Calculated properties

According to r2SCAN+rVV10//rev-vdW-DF2, MoCl₂(a) → MoCl(a) + Cl(a) on the Mo(110) surface with a preadsorbed nitrogen density of 7.1 atoms/nm² (1.12 nm² cell) (remark: the same calculation in rev-vdW-DF2 missed its lab check on clean surfaces' barriers; the layer rearranges into a higher form than its reference, and a lower one may exist; the saddle has no imaginary mode on a rigid slab) has an activation barrier from the adsorbed reactant of 0.01 eV and a reverse activation barrier from the separately adsorbed products of 0.24 eV. According to optB88-vdW//rev-vdW-DF2, the dissociation of adsorbed CH₃CH₂CH₂CH₂ into adsorbed CH₃CH₂CHCH₂ and H on Rh(211) (remark: the same calculation in rev-vdW-DF2 missed its lab check) has an activation barrier from the adsorbed reactant of 0.14 eV. According to optB88-vdW//rev-vdW-DF2, the dissociation of adsorbed NHCHCHN into adsorbed NCHCHN and H on the Al/Ni-terminated NiAl(110) surface (remark: the same calculation in rev-vdW-DF2 missed its lab check) has an activation barrier from the adsorbed reactant of 1.10 eV. At the RPBE//rev-vdW-DF2 level, the reaction CH2OH* → CHOH* + H* on Ru(0001) precovered with 3.9 O per nm² (1.02 nm² cell) shows an activation barrier from the adsorbed reactant of 0.47 eV, a reverse activation barrier from the separately adsorbed products of 0.59 eV and an energy of the transition state less that on the clean surface, both relative to the gas of 0.39 eV. According to r2SCAN+rVV10//rev-vdW-DF2, the reaction C6H6* → cyclo[CCHCHCHCHCH]* + H* on Mo/N-terminated β-Mo2N(001) (remark: the same calculation in rev-vdW-DF2 missed its lab check) has an activation barrier from the adsorbed reactant of 1.28 eV and an energy of the transition state relative to the gas-phase reactant of -1.58 eV. According to r2SCAN+rVV10//rev-vdW-DF2, the reaction CCC* → C2* + C* on Si-terminated C54-TiSi2(111) (remark: the same calculation in rev-vdW-DF2 missed its lab check; the surface itself rearranges) has an activation barrier from the adsorbed reactant of 1.28 eV. At the r2SCAN+rVV10//rev-vdW-DF2 level, the dissociation of adsorbed HCO into adsorbed CH and O on the Al/Ir-terminated IrAl(110) surface (remark: the same calculation in rev-vdW-DF2 missed its lab check) shows an activation barrier from the adsorbed reactant of 1.10 eV. At the optB88-vdW//rev-vdW-DF2 level, the reaction Ir(EtCp)* → Ir* + (EtCp)* on Ir(111) (remark: the same calculation in rev-vdW-DF2 missed its lab check; the saddle has no imaginary mode on a rigid slab; DFT didn't follow the whole path) shows an activation barrier from the adsorbed reactant of 1.87 eV. At the optB88-vdW//rev-vdW-DF2 level, the reaction cyclo[CH(SiCl)CHCHCHCH]* → cyclo[CH(Si)CHCHCHCH]* + Cl* on Si-terminated hexagonal MoSi2(10-11) (remark: the same calculation in rev-vdW-DF2 missed its lab check) shows an activation barrier from the adsorbed reactant of 0.32 eV. At the RPBE//rev-vdW-DF2 level, the reaction MoCp2* → Mo(cyclo[CCHCHCHCH])(Cp)* + H* on Si-terminated Mo3Si(110) shows an activation barrier from the adsorbed reactant of 0.19 eV. According to r2SCAN+rVV10//rev-vdW-DF2, TiBr_ads → Ti_ads + Br_ads on Al₃Ti(110), Al-terminated (remark: the same calculation in rev-vdW-DF2 missed its lab check; the program warned about an electronic state; the saddle has no imaginary mode on a rigid slab) has an activation barrier from the adsorbed reactant of 1.27 eV. At the rev-vdW-DF2 level, the reaction CH3NCC(CH2)O* → CH3NC* + CH2CO* on Ni-terminated δ-Ni2Si(100) (axes b < a < c) (remark: this method missed its lab check) shows an activation barrier from the adsorbed reactant of 1.02 eV.